{"formula": "zinc-blende Si0.5Ge0.5", "xc": "GFN1-xTB (tight binding)", "bulk modulus B_0 [GPa]": 76}